First-principles data

| Compound | Symmetry | Case | Method | Result |
|---|---|---|---|---|
| aluminum thiophosphate (001) surface | No. 16 | top layer 2 S, then AlP and 2 S, from the bulk band edges | r2SCAN+rVV10 | IP 6.36 eV |
| Ba0.246Sr0.754O | Fm-3m | random alloy | HSE | calculated band gap 4.19 eV |